DFT results

Ge2In2STe4 (space group P-3m1) by r2SCAN+rVV10 => lowest optical phonon at the zone centre (negative if imaginary) -122.1 cm⁻¹
Sc3CoAl3Si2 (space group P-62m) by GGA-PBEsol => lowest optical phonon at the zone centre (negative if imaginary) 188.1 cm⁻¹, resistivity from phonons at 300 K (in the basal plane) 29.91 μΩ cm, resistivity from phonons at 300 K (along c) 30.20 μΩ cm, electron-phonon coupling constant λ 0.209, electrons' mean free path at 300 K 9.599 nm
Rb2CaMgBi2 (space group P-4m2) by LDA => lowest optical phonon at the zone centre (negative if imaginary) 49.99 cm⁻¹
ordered Ga0.75Al0.25Sb0.25As0.75 (space group Pm) by r²SCAN => lowest optical phonon at the zone centre (negative if imaginary) 49.32 cm⁻¹
CsScTe2 (space group R-3m) by GGA-PBEsol => lowest optical phonon at the zone centre (negative if imaginary) 55.38 cm⁻¹
NbCoAg (space group P6_3/mmc) by MACE-MPA-0 (machine-learned potential) => lowest optical phonon at the zone centre (negative if imaginary) -37.56 cm⁻¹
K2AuBr2Cl2 (space group Cmmm), (001) plane strained biaxially by -1% by HSE => lowest optical phonon at the zone centre (negative if imaginary) 43.77 cm⁻¹
chalcopyrite CuBS2, +2.25% biaxial strain in (100), no Poisson relaxation by GGA-PBEsol => lowest optical phonon at the zone centre (negative if imaginary) 100.6 cm⁻¹, mean electronic relative permittivity 8.613, long-wavelength refractive index (mean over directions) 2.935
MoCrB2 (space group Amm2) by HSE => lowest optical phonon at the zone centre (negative if imaginary) 239.1 cm⁻¹
Cd2MgS2Te (space group I-4m2) by SevenNet-l3i5 (machine-learned potential) => lowest optical phonon at the zone centre (negative if imaginary) 38.24 cm⁻¹
PbRuTeO6 (space group P312), at 10 GPa by GGA-PBEsol => lowest optical phonon at the zone centre (negative if imaginary) 85.09 cm⁻¹
TiRu2NiAl2 (space group Cmmm) by PET-OMat-S (machine-learned potential) => lowest optical phonon at the zone centre (negative if imaginary) 156.8 cm⁻¹
CuAg8 (space group I4/mmm) by EAM (force field) => lowest optical phonon at the zone centre (negative if imaginary) 86.02 cm⁻¹
YSc2InN4 (space group I-4m2) by MACE-MPA-0 (machine-learned potential) => lowest optical phonon at the zone centre (negative if imaginary) 142.1 cm⁻¹
ordered Na0.5Li0.5AlTe2 (space group I-4) by PET-OMAD-S+D3(BJ) (machine-learned potential) => lowest optical phonon at the zone centre (negative if imaginary) 26.65 cm⁻¹
BaBi2O4 (space group C2/m) by r²SCAN => lowest optical phonon at the zone centre (negative if imaginary) 63.52 cm⁻¹, mean electronic relative permittivity 4.483, long-wavelength refractive index (mean over directions) 2.117
InAl5P4As2 (space group P3m1), at the lattice parameters of InAl5P4Sb2 by r²SCAN => lowest optical phonon at the zone centre (negative if imaginary) 43.84 cm⁻¹
Ba2BiNbO6 (space group R-3), (0001) plane strained biaxially by +1% by r²SCAN => lowest optical phonon at the zone centre (negative if imaginary) -50.83 cm⁻¹, mean electronic relative permittivity 5.484, long-wavelength refractive index (mean over directions) 2.342, birefringence (extraordinary less ordinary index) -0.026
ordered In0.5Al0.5BAs2 (space group Pmm2) by GGA-PBEsol => lowest optical phonon at the zone centre (negative if imaginary) 54.99 cm⁻¹
YTlGeBr6 (space group P312) by GGA-PBEsol => lowest optical phonon at the zone centre (negative if imaginary) 19.92 cm⁻¹, mean electronic relative permittivity 4.414, long-wavelength refractive index (mean over directions) 2.101, birefringence (extraordinary less ordinary index) -0.113
Mg2CdSc6Hg3 (space group Cmmm) by PET-OMat-S (machine-learned potential) => lowest optical phonon at the zone centre (negative if imaginary) 40.83 cm⁻¹
Cr7Ge (space group Pm-3) by PET-OMat-S (machine-learned potential) => lowest optical phonon at the zone centre (negative if imaginary) 152.7 cm⁻¹
PbMnBr2I2 (space group C2/m), at the lattice parameters of PbCdBr2I2 by r2SCAN+D3(BJ) => lowest optical phonon at the zone centre (negative if imaginary) 40.31 cm⁻¹
LiZrSe2 (space group P-3m1), -1.5% uniaxial strain along [0001] by r²SCAN => lowest optical phonon at the zone centre (negative if imaginary) 145.8 cm⁻¹